DFT results

r2SCAN meta-GGA run on RuIr2Ge (Fm-3m, cubic) (remark: doubtful) finished: energy of formation = 0.33 eV per atom
r2SCAN+D3(BJ) run on CO (Pnma, orthorhombic), pressure: 0.5 GPa finished: median energy of the optical transitions = 10.94 eV
PET-OMat-S (machine-learned potential) run on LaPd5Al4 (P4/mmm, tetragonal) finished: bulk modulus = 120 GPa
r2SCAN+D3(BJ) run on C3H5N3O4 (Cc, monoclinic) finished: lowest optical phonon at the zone centre (negative if imaginary) = 58.50 cm⁻¹